Computed values

When a neutral C atom interacting with a neutral Pd atom in vacuum (lowest-energy electronic state found) is calculated with scalar-relativistic r²SCAN, the highest occupied orbital eigenvalue εH at 0.45 Å is -4.64 eV, the highest occupied orbital eigenvalue εH at 0.5 Å is -4.59 eV, the highest occupied orbital eigenvalue εH at 0.6 Å is -3.47 eV, the highest occupied orbital eigenvalue εH at 0.7 Å is -3.92 eV, the highest occupied orbital eigenvalue εH at 0.8 Å is -4.02 eV and the highest occupied orbital eigenvalue εH at 0.9 Å is -4.16 eV.
We ran HSE06 ΔSCF on r²SCAN+rVV10 geometries on a C atom (bonded to 3 H and N; one of 2 alike) of intact adsorbed 1,3-dimethylimidazol-2-ylidene on hydroxylated monoclinic HfO₂(1̄11) surface (2.3 terminal OH/nm², 2.3 bridging OH/nm²) (adsorbed at a surface density of 0.76 × 10¹⁴ per cm²) (remark: its lab check passed, but had no case like this) and found that its BE(C 1s) relative to E_vac of the surface prior to adsorption (single-line experimental calibration) is 291.51 eV.
When the etch step (*O)3SiH + HCl(g) → (*O)3SiCl + H2(g) (HCl replacing H) on α-cristobalite SiO2(101) with 4.9 Si-H per nm² (1.63 nm² cell) is calculated with r²SCAN+rVV10 (remark: this method missed its lab check on barriers), the activation barrier relative to the adsorbed reactants is 1.70 eV, the ETS (relative to separated reactants) is 1.43 eV, the backward activation energy Ea,b (adsorbed products as reference) is 2.45 eV and the overall barrier height (greatest energy of any state above any preceding one, desorption steps included) is 1.70 eV.
We ran r²SCAN on an In atom (bonded to 6 O at 2.11 to 2.47 Å) in amorphous indium gallium zinc oxide with an atomic ratio of In:Ga:Zn = 2:1:1 (sample 3, generated by quenching, no defect introduced) (remark: such values missed their lab check, which had only other elements; a learned potential made the glass) and found that its ¹¹⁵In NQCC (C_Q) is -93 MHz and its asymmetry parameter of the nuclear quadrupole interaction is 0.51.
When a neutral Cu atom interacting with a neutral Y atom in vacuum (lowest state found, E(AB) − E(A) − E(B)) is calculated with scalar-relativistic ωB97M-V (remark: not checked against measurements), the interaction energy at a separation of 0.6 Å is 1012.8 eV, the interaction energy at a separation of 0.7 Å is 552.1 eV, the interaction energy at a separation of 0.8 Å is 312.2 eV, the interaction energy at a separation of 0.9 Å is 185.4 eV, the interaction energy at a separation of 1 Å is 114.2 eV and the interaction energy at a separation of 1.1 Å is 71.78 eV.
We ran HSE06 on Ge on N's site in wurtzite AlN in P63mc (charge +1, spin 1, about Cs symmetry, nucleus: N with 4 Al at 1.86 to 1.90 Å, 3.05 Å from the atom with the most spin, mean of 2 alike) and found that its local p-channel spin population (PAW-sphere projection) is 0.057 electrons.
When wurtzite ZnO doped with 41.7% Be on the cation sites (cell relaxed to zero stress, single Zn₂₈Be₂₀O₄₈ SQS, all units switched together via the layered hexagonal phase) is calculated with r²SCAN+rVV10 (remark: this method missed its lab check; real films switch at far lower fields), the forward-switching intrinsic Ec, from the steepest gradient of the energy–polarization path is 30.4 MV/cm and the Ec,int from the path's maximum slope, backward direction is 31.6 MV/cm.
When an O atom (bonded to 2 In and 2 Zn; 2.80 Å from the defect) at an O vacancy (charge 0; the missing O was bonded to 1 In, 1 Ga and 1 Zn; nearest metals In at 1.4 Å, Zn at 1.9 Å, Zn at 2.7 Å, Ga at 3.1 Å and In at 3.4 Å) in amorphous indium gallium zinc oxide with an atomic ratio of In:Ga:Zn = 4:2:3 is calculated with LAK on r²SCAN geometries (remark: such values missed their lab check; a learned potential made the glass), the ¹⁷O quadrupolar coupling constant C_Q is 2.17 MHz.
We ran PBEsol ΔSCF on r²SCAN+rVV10 geometries on a surface Ru atom (bonded to 9 Ru, and to Hf of the adsorbate; level with the adsorbate-free surface's top heavy atom) beside intact adsorbed HfCp2Cl2 on bare Ru(0001) (coverage 0.99 per nm²) (remark: its lab check passed, but had no case like this; at best metastable, as a reacted form is lower) and found that its Fermi-referenced Ru 3d5/2 XPS binding energy calibrated to a single measured peak is 279.46 eV and its Ru 3d5/2 relative binding energy (substrate line set to zero) is -0.53 eV.
When an O atom (bonded to 3 Ga; 2.50 Å from the defect) at an O vacancy holding one H (charge -1; as H on metal; the missing O was bonded to 2 Ga and 1 Zn; nearest metals Ga at 1.2 Å, Ga at 1.8 Å, Zn at 2.5 Å, Ga at 3.3 Å and Ga at 3.3 Å) in amorphous GaZnO_x (Ga/Zn = 5/1) is calculated with r²SCAN (remark: such values missed their lab check; a learned potential made the glass; metals trap two of the electrons, and in HSE06 such forms are almost never as stable as charge +1), the ¹⁷O quadrupolar coupling constant C_Q is 5.25 MHz and the asymmetry parameter of the nuclear quadrupole interaction is 0.67.
We ran CCSD(T)//ωB97X-D3(BJ) on dissociative ionization of gaseous Te(OH) by electron impact yielding Te⁺ + OH + 2 e⁻ (remark: not checked against measurements) and found that its thermochemical threshold Eth(0 K) is 11.46 eV.
We ran r²SCAN+rVV10 on the removal of one surface atom as Al(g) on clean Al(111) surface after uptake of 10.9 S atoms/nm² (simulation cell with a 0.83 nm² cross-section parallel to the surface) (remark: not checked against measurements; a rebuilt layer, which a real surface needn't reach; an upper bound) and found that its lowest removal energy found among the sites, with any ligands supplied by the surface is 4.42 eV.